{"formula": "Ni5S5O3", "sg": "No. 8", "xc": "PBEsol", "DOS near EF (about ±0.4 eV) [states/eV per atom]": 0.603}
{"formula": "A15 V3Au", "case": "substitutional Ti on the Au site, 1 in 8", "xc": "r2SCAN+SOC", "DOS near EF (about ±0.4 eV) [states/eV per atom]": 1.222}
{"formula": "Pt6Ga8Si", "sg": "No. 148", "xc": "r2SCAN+SOC", "DOS near EF (about ±0.4 eV) [states/eV per atom]": 0.196}
{"formula": "Hf2Cr3Al", "sg": "No. 166", "case": "neutral vacancy on the Al sublattice, 24-atom cell", "xc": "r2SCAN", "DOS near EF (about ±0.4 eV) [states/eV per atom]": 1.153}